| crystal | method | remark | log₁₀ of the upper-bound high-pressure-limit rate coefficient in s⁻¹ at 200 °C | log₁₀ of the upper-bound high-pressure-limit rate coefficient in s⁻¹ at 300 °C | log₁₀ of the upper-bound high-pressure-limit rate coefficient in s⁻¹ at 400 °C |
|---|---|---|---|---|---|
| gas-phase reaction HfBr2 → HfBr + Br | a collision-limit estimate on ωB97M(2)//PBE0-D3(BJ) | not checked against measurements; spin-orbit coupling is treated only roughly | -34.4 | -25.6 | -19.3 |